Ir2Si [Fm-3m, #225]; r²SCAN; elastic tensor component C44 40.49 GPa; Hill-averaged Poisson ratio 0.379; speed of sound (longitudinal, polycrystalline) 4.895 km/s; aggregate shear-wave velocity VS 2.158 km/s; θD from the mean sound velocity 296.0 K
VHfCN [P4/nmm]; MACE-MPA-0 (machine-learned potential); elastic tensor component C44 85.16 GPa; Hill-averaged Poisson ratio 0.288; speed of sound (longitudinal, polycrystalline) 6.591 km/s; aggregate shear-wave velocity VS 3.594 km/s; θD from the mean sound velocity 541.6 K
HfCuZn6 [P4/mmm, #123]; SevenNet-0 (machine-learned potential) (remark: doubtful: it relaxed to a cell whose proportions differ from the given one's by over 8%); elastic tensor component C44 20.00 GPa; Hill-averaged Poisson ratio 0.414; speed of sound (longitudinal, polycrystalline) 3.932 km/s; aggregate shear-wave velocity VS 1.506 km/s; θD from the mean sound velocity 204.9 K
Zr3CoNi2Si3 [P-62m, #189]; PET-OMat-S (machine-learned potential); elastic tensor component C44 98.21 GPa; Hill-averaged Poisson ratio 0.281; speed of sound (longitudinal, polycrystalline) 6.258 km/s; aggregate shear-wave velocity VS 3.452 km/s; θD from the mean sound velocity 466.1 K
Hg8S6SeTe [R3m, #160]; Stillinger-Weber (force field); elastic tensor component C44 19.31 GPa; Hill-averaged Poisson ratio 0.349; speed of sound (longitudinal, polycrystalline) 3.377 km/s; aggregate shear-wave velocity VS 1.626 km/s; θD from the mean sound velocity 182.8 K
Y3LiAl2 [P4/mmm]; PET-MAD-S 1.6 (machine-learned potential); elastic tensor component C44 41.10 GPa; Hill-averaged Poisson ratio 0.212; speed of sound (longitudinal, polycrystalline) 4.748 km/s; aggregate shear-wave velocity VS 2.869 km/s; θD from the mean sound velocity 325.7 K
Ba2SbZnN [P4/mmm, #123]; GGA-PBEsol; elastic tensor component C44 25.40 GPa; Hill-averaged Poisson ratio 0.254; speed of sound (longitudinal, polycrystalline) 3.736 km/s; aggregate shear-wave velocity VS 2.145 km/s; θD from the mean sound velocity 235.3 K
TiRhP [F-43m, #216]; GGA-PBEsol; elastic tensor component C44 87.01 GPa; Hill-averaged Poisson ratio 0.347; speed of sound (longitudinal, polycrystalline) 6.476 km/s; aggregate shear-wave velocity VS 3.131 km/s; θD from the mean sound velocity 421.5 K
NaICl6 [R-3, #148]; PET-MAD-S 1.6+D3(BJ) (machine-learned potential); elastic tensor component C44 9.90 GPa; Hill-averaged Poisson ratio 0.278; speed of sound (longitudinal, polycrystalline) 3.144 km/s; aggregate shear-wave velocity VS 1.743 km/s; θD from the mean sound velocity 192.4 K
MgZrAuAg [F-43m, #216]; r²SCAN; elastic tensor component C44 56.16 GPa; Hill-averaged Poisson ratio 0.353; speed of sound (longitudinal, polycrystalline) 4.203 km/s; aggregate shear-wave velocity VS 2.002 km/s; θD from the mean sound velocity 252.4 K
ZnAg2SnTe4 [I-42m, #121]; GGA-PBEsol; elastic tensor component C44 21.23 GPa; Hill-averaged Poisson ratio 0.357; speed of sound (longitudinal, polycrystalline) 3.310 km/s; aggregate shear-wave velocity VS 1.561 km/s; θD from the mean sound velocity 166.1 K
MnFe2Co3 [P4/mmm]; MACE-MPA-0 (machine-learned potential); elastic tensor component C44 138.8 GPa; Hill-averaged Poisson ratio 0.286; speed of sound (longitudinal, polycrystalline) 6.469 km/s; aggregate shear-wave velocity VS 3.544 km/s; θD from the mean sound velocity 517.5 K
Cd3SSeTe [P3m1, #156]; PET-OMat-S (machine-learned potential); elastic tensor component C44 11.35 GPa; Hill-averaged Poisson ratio 0.352; speed of sound (longitudinal, polycrystalline) 3.420 km/s; aggregate shear-wave velocity VS 1.633 km/s; θD from the mean sound velocity 174.7 K
ilmenite CdSnO3 [R-3, #148]; PET-OMAD-S (machine-learned potential); elastic tensor component C44 27.78 GPa; Hill-averaged Poisson ratio 0.365; speed of sound (longitudinal, polycrystalline) 5.217 km/s; aggregate shear-wave velocity VS 2.406 km/s; θD from the mean sound velocity 343.1 K; vs expt.: CdSnO3 (perovskite structure, Pnma): longitudinal speed of sound = 6.33 km/s (polycrystal), transverse speed of sound = 3.38 km/s (polycrystal)
MoRu3Cu2 [P4/mmm]; PET-MAD-S 1.6 (machine-learned potential); elastic tensor component C44 138.7 GPa; Hill-averaged Poisson ratio 0.347; speed of sound (longitudinal, polycrystalline) 5.314 km/s; aggregate shear-wave velocity VS 2.574 km/s; θD from the mean sound velocity 363.5 K
La3As2P [P-3m1, #164]; MACE-MPA-0 (machine-learned potential); elastic tensor component C44 52.70 GPa; Hill-averaged Poisson ratio 0.222; speed of sound (longitudinal, polycrystalline) 4.630 km/s; aggregate shear-wave velocity VS 2.768 km/s; θD from the mean sound velocity 296.6 K